DFT results

Calculations on ReWS₃Se in P3m1, no. 156 with optB86b-vdW (remark: doubtful: it includes the strain energy of another functional's geometry) yield an energy of formation of -0.58 eV/atom. With r2SCAN, we obtain for SbGaS₂Se in Cmc2₁, no. 36 (remark: doubtful: it includes the strain energy of another functional's geometry) an energy of formation of -0.51 eV/atom. Calculations on Sn4P5N3 in R3 with OFR2 yield an energy of formation of 0.11 eV/atom. Calculations on La3CuN3 in P4/mmm with rSCAN (remark: doubtful: it includes the strain energy of another functional's geometry) yield an energy of formation of -1.33 eV/atom.